{"compound": "HfCuCsS3", "space_group": "P21/m", "method": "r²SCAN", "shear modulus [GPa]": 24, "Young's modulus (Y) [GPa]": 60}
{"compound": "Mg2Mn2C3", "space_group": "C2/m", "method": "r²SCAN", "shear modulus [GPa]": 68, "Young's modulus (Y) [GPa]": 173}
{"compound": "MoFe3Al6Si2", "space_group": "R-3m", "method": "r²SCAN", "shear modulus [GPa]": 72.3, "Young's modulus (Y) [GPa]": 183}
{"compound": "NiPd6Sn", "space_group": "P4/mmm", "method": "PBEsol", "shear modulus [GPa]": 51, "Young's modulus (Y) [GPa]": 140}
{"compound": "BeB2O4", "space_group": "Pmn21", "method": "r²SCAN", "shear modulus [GPa]": 157, "Young's modulus (Y) [GPa]": 377}
{"compound": "Al4Ni3Fe", "space_group": "Im-3m", "method": "r²SCAN", "shear modulus [GPa]": 96, "Young's modulus (Y) [GPa]": 241}
{"compound": "AlRhMn6", "space_group": "Amm2", "method": "r²SCAN", "shear modulus [GPa]": 49, "Young's modulus (Y) [GPa]": 128}
{"compound": "ordered Zr0.5Ti0.5MnGe", "space_group": "P-62m", "method": "r²SCAN", "shear modulus [GPa]": 77, "Young's modulus (Y) [GPa]": 189}
{"compound": "Cu3O4", "space_group": "P21/c", "method": "r2SCAN+U", "shear modulus [GPa]": 49, "Young's modulus (Y) [GPa]": 126}
{"compound": "Ti2Cu3TlSe5", "space_group": "Cmcm", "method": "r²SCAN", "shear modulus [GPa]": 29, "Young's modulus (Y) [GPa]": 75}
{"compound": "Al3Rh4Ti", "space_group": "P4/mmm", "method": "r²SCAN", "shear modulus [GPa]": 73, "Young's modulus (Y) [GPa]": 197}
{"compound": "Cd5Se4S", "space_group": "P3m1", "method": "r2SCAN+rVV10", "shear modulus [GPa]": 14, "Young's modulus (Y) [GPa]": 39}
{"compound": "In6Tl4HgCs8", "space_group": "R-3", "system": "spin polarization neglected", "method": "r2SCAN+rVV10", "shear modulus [GPa]": 7, "Young's modulus (Y) [GPa]": 17.5}
{"compound": "MnTi4N2", "space_group": "Cmcm", "method": "r²SCAN", "shear modulus [GPa]": 131, "Young's modulus (Y) [GPa]": 314}
{"compound": "Pt2VTi", "space_group": "I4/mmm", "method": "r²SCAN", "shear modulus [GPa]": 114, "Young's modulus (Y) [GPa]": 291}
{"compound": "TcCa6O8", "space_group": "Fm-3m", "method": "r²SCAN", "shear modulus [GPa]": 72, "Young's modulus (Y) [GPa]": 179}